Simulation summary

crystal & system & functional & remark & stable charge across the gap of β-Ga2O3 [e] \\
\hline
interstitial H near the amorphous Al$_{2}$O$_{3}$/β-Ga$_{2}$O$_{3}$(-201) interface & 0.2 Å into the β-Ga2O3 from interface 1, bonded to 1 O at charge +1, bonded to 3 Al at charge -1 & r2SCAN meta-GGA & one site in one model; shallow levels aren't counted; includes a wider rearrangement of the stack & 1 \\